First-principles data

When the surface reaction AlHF_ads → AlH_ads + F_ads on single-crystal Ru(0001) is calculated with r²SCAN+rVV10//rev-vdW-DF2 (remark: the same calculation in rev-vdW-DF2 missed its lab check), the forward activation barrier from the adsorbed reactant is 2.08 eV.
When the elementary step NH₂* + * → NH* + H* on Al₃Ta(110) with Al termination is calculated with optB88-vdW//rev-vdW-DF2 (remark: the same calculation in rev-vdW-DF2 missed its lab check), the forward activation barrier from the adsorbed reactant is 1.48 eV.